{"compound": "Ge", "space_group": "I4/mmm", "system": "started as I4/mmm", "method": "PBE", "remark": "doubtful: it includes the strain energy of another functional's geometry", "relative energy (diamond lattice taken as zero) [meV/atom]": 300.6}
{"compound": "C", "space_group": "R-3m", "system": "started as R-3m (form 2)", "method": "optB88-vdW", "relative energy (diamond lattice taken as zero) [meV/atom]": 36.80}
{"compound": "hcp Sn", "method": "GFN1-xTB (tight binding)", "relative energy (diamond lattice taken as zero) [meV/atom]": -1190}